First-principles data

| Formula | System | Method | Remark | Result |
|---|---|---|---|---|
| low-cristobalite SiO2 (101) facet terminated by single silanols at 4.9/nm² | surface O atom (bonded to Si, and to Ga of the adsorbate; 0.3 Å below the adsorbate-free surface's top heavy atom) beside the adsorbed product of the step O-H* + GaMe3 → O-GaMe2* + CH4, surface concentration Γ = 0.61 nm⁻² | r2SCAN ΔSCF on r2SCAN+rVV10 geometries | its lab check passed, but had no case like this; the product may have lower forms | binding energy Eb of the oxygen 1s level with respect to the vacuum level of the surface without adsorbates (calibrated to one measured line) 536.40 eV; O 1s chemical shift referenced to the substrate's own O 1s line -1.58 eV; initial-state contribution to the O 1s core-level shift relative to the substrate peak -1.09 eV; O 1s XPS shift due to final-state effects, measured from the substrate's own peak -0.49 eV |
| hydroxylated monoclinic HfO2(-111), with 2.3 terminal OH and 2.3 bridging OH per nm² | O atom (bonded to H and C, and to Hf of the surface; donating an H bond to O) of intact adsorbed EtOH, coverage 0.76 per nm² | HSE06 ΔSCF on r2SCAN+rVV10 geometries | its lab check passed, but had no case like this | binding energy Eb of the oxygen 1s level with respect to the vacuum level of the surface without adsorbates (calibrated to one measured line) 537.83 eV; O 1s chemical shift referenced to the substrate's own O 1s line 2.64 eV |
| hydroxylated alpha-phase Al2O3 (0001) with 15.3 × 10¹⁴ bridging OH groups per cm² | surface O atom (bonded to 2 Al, and to Si of the adsorbate; accepting an H bond from O; 0.2 Å above the adsorbate-free surface's top heavy atom) beside the adsorbed product of the step O-H* + SiMe2(NMe2)2 → O-SiMe2(NMe2)* + HNMe2, surface concentration Γ = 0.73 nm⁻² | r2SCAN ΔSCF on r2SCAN+rVV10 geometries | its lab check passed, but had no case like this; the product may have lower forms | binding energy Eb of the oxygen 1s level with respect to the vacuum level of the surface without adsorbates (calibrated to one measured line) 535.00 eV; O 1s chemical shift referenced to the substrate's own O 1s line 0.76 eV; initial-state contribution to the O 1s core-level shift relative to the substrate peak 0.56 eV; O 1s XPS shift due to final-state effects, measured from the substrate's own peak 0.20 eV |
| amorphous InGaZnO4 with 6.9 OH per nm² | surface O atom (bonded to H, Zn and Ga; donating an H bond to F; 0.5 Å below the adsorbate-free surface's top heavy atom) beside reacted HF (split into F (on Ga) and H (on O)), coverage 0.86 per nm² | HSE06 ΔSCF on r2SCAN+rVV10 geometries | its lab check passed, but had no case like this; one small patch, and a learned potential made the glass; the surface is metastable, as it has a lower form; other products may be lower | binding energy Eb of the oxygen 1s level with respect to the vacuum level of the surface without adsorbates (calibrated to one measured line) 536.49 eV; O 1s chemical shift referenced to the substrate's own O 1s line 1.95 eV |